Calculated properties

| Compound | Space group | Method | Result |
|---|---|---|---|
| InAl3AsSb3 | R3m | DFT (LDA) | C33 111.8 GPa; C44 26.86 GPa; Poisson's ratio (Hill) 0.275; hardness (Vickers, empirical estimate) 4.492 GPa |
| GeBiSbSe4 | R3m | DFT (LDA) | C33 61.31 GPa; C44 39.26 GPa; Poisson's ratio (Hill) 0.234 |
| CdPb2Cl6 | P-31m | DFT-PBEsol | C33 41.99 GPa; C44 18.14 GPa; highest Γ-point phonon frequency of the simulation cell 251.7 cm^-1; Poisson's ratio (Hill) 0.369; aggregate compressional wave velocity VP 3.313 km s⁻¹; vt (polycrystal) 1.511 km s⁻¹ |
| GaScIn2O6 | R3 | DFT-PBEsol | C33 241.1 GPa; C44 67.42 GPa; highest Γ-point phonon frequency of the simulation cell 616.2 cm^-1; ΔH_mix relative to GaIn3O6 (R3) and GaSc3O6 (R3) 8.627 meV/atom; Poisson's ratio (Hill) 0.325; aggregate compressional wave velocity VP 6.622 km s⁻¹ |
| MoGeSi | I4mm | DFT-r2SCAN | C33 444.1 GPa; C44 186.9 GPa |
| Y2ScAlO6 | R-3 | DFT-PBE | C33 229.7 GPa; C44 59.81 GPa; highest Γ-point phonon frequency of the simulation cell 688.3 cm^-1; Poisson's ratio (Hill) 0.271; aggregate compressional wave velocity VP 7.058 km s⁻¹; vt (polycrystal) 3.957 km s⁻¹ |
| In2GaAl2As5 | R3m | DFT-PBEsol | C33 124.1 GPa; C44 29.37 GPa |
| Al4PAs2Sb | P-42m | DFT-PBE | C33 100.1 GPa; C44 48.26 GPa; highest Γ-point phonon frequency of the simulation cell 382.7 cm^-1; Poisson's ratio (Hill) 0.256; hardness (Vickers, empirical estimate) 5.704 GPa; aggregate compressional wave velocity VP 5.742 km s⁻¹ |
| TaSiC2 | P63mc | DFT-PBE | C33 397.1 GPa; C44 58.64 GPa |
| Al4P2S3 | P-6m2 | DFT-PBE | C33 124.7 GPa; C44 7.84 GPa |
| Sr2NF | R-3m | DFT-PBE | C33 83.81 GPa; C44 23.54 GPa; Poisson's ratio (Hill) 0.252; aggregate compressional wave velocity VP 4.657 km s⁻¹; vt (polycrystal) 2.680 km s⁻¹; θD from the mean sound velocity 329.8 K |
| Ti3Mo3Al2C4 | P3m1 | DFT-PBE | C33 344.1 GPa; C44 146.3 GPa; Poisson's ratio (Hill) 0.228 |